Calculated properties

r2SCAN run on amorphous InGaZnO4 of low density (5.53 g/cm³), O atom (bonded to 2 In and 1 Zn; 2.74 Å from the defect) at interstitial H (charge -1; as a hydroxyl; nearest metals Ga at 2.4 Å, In at 2.6 Å, In at 2.8 Å, Ga at 2.8 Å and In at 2.8 Å) (remark: such values missed their lab check; a learned potential made the glass; the structure isn't a minimum in HSE06; metals trap two of the electrons, and in HSE06 such forms are almost never as stable as charge +1; includes a lasting rearrangement of the glass) finished: quadrupole coupling C_Q of ¹⁷O = 4.48 MHz, field-gradient asymmetry η = 0.14